Simulation summary

hydroxylated monoclinic ZrO2(-111), with 4.5 bridging OH per nm², surface O atom (bonded to 3 Zr, and to Zr of the adsorbate; 0.7 Å below the adsorbate-free surface's top heavy atom) beside the adsorbed product of the step (O)2Zr(C5H5)(NMe2)* + H2O → (O)2Zr(C5H5)(OH)* + HNMe2 (earlier: ZrCp(NMe2)3 binds at O-H and loses NMe2 as HNMe2, then the grafted group loses NMe2 as HNMe2 to another O-H), coverage 0.75 per nm² by PBEsol ΔSCF on r2SCAN+rVV10 geometries (remark: its lab check passed, but had no case like this; the product may have lower forms) => O 1s XPS binding energy referred to the vacuum level of the surface before adsorption and calibrated to a single measured peak 534.85 eV, O 1s BE shift from the substrate signal 0.02 eV
β-Si3N4, P_Si–P_Si complex, charge -1, spin 1/2, about C1 symmetry, nucleus: P with 2 N at 1.73 to 1.76 Å, part of the defect and with the most spin by HSE06 hybrid DFT (remark: this charge is never the stable one) => ∫(ρ↑ − ρ↓) dV over the atom's Voronoi cell 0.577 electrons, spin-up minus spin-down s occupation in the atom's PAW sphere 0.022 electrons, PAW-sphere p spin population of the atom 0.355 electrons, integrated d spin density inside the atomic PAW sphere 0.012 electrons